Calculated properties

Nb2Se3SBr4 (Cm) was studied in PBE+D3(BJ) (remark: doubtful), where its electron effective mass equals 1.06 m_e.

A sheet of WMoSe4 (Pmmn) (2 layers) was studied in DFT (LDA) (remark: doubtful), where its electron effective mass equals 0.90 m_e.

In2ScAlO6 (R3) was studied in DFT-PBE, where its electron effective mass equals 0.33 m_e.

Pb3ZrTiSnO9 (Pm) was studied in DFT (LDA) (remark: doubtful), where its electron effective mass equals 3.05 m_e.